DFT results

## ScNbPd6 (P4/mmm), neutral Nb-on-Sc antisite, 32-atom cell, from the pure elements
DFT-PBEsol results
ΔE<sub>f</sub>: 2.81 eV

## Zr4AsN2S (P-6m2), neutral N interstitial, 32-atom cell, from the pure elements
PET-MAD-S 1.6 (machine-learned potential) results
ΔE<sub>f</sub>: 1.86 eV